{"formula": "regular Si-Si bond near the nitrogen-incorporated SiO2/Si(001) interface", "case": "1.2 Å from interface 1 on the Si side", "xc": "TASK", "remark": "one site in one model; shallow levels aren't counted", "stable charge state throughout the Si band gap [e]": 0.00}
{"formula": "a Si dangling bond (backed by two Si and one O) with added Cl near the interface of HfO2/SiO2 on Si(001)", "case": "0.6 Å into the Si from interface 1, the upper (001) face of Si against SiO2", "xc": "HISS", "remark": "one site in one model; shallow levels aren't counted; a lower structure may be missing", "stable charge state throughout the Si band gap [e]": 0.00}
{"formula": "N dangling bond (backed by two Si) with Se in place of the N near the interface of Si4O5N2 on Si(001)", "case": "depth in a-Si4O5N2 = 4.5 Å, relative to interface 2", "xc": "HSE06 hybrid DFT", "remark": "one site in one model; shallow levels aren't counted", "stable charge state throughout the Si band gap [e]": 0.00}